Calculated properties

Task: estimate the DFT-r2SCAN result for hexagonal Cs2NaFeF6 [R-3m] (remark: the magnetic order is undecided).
Answer: magnetic moment 0.00 μB per atom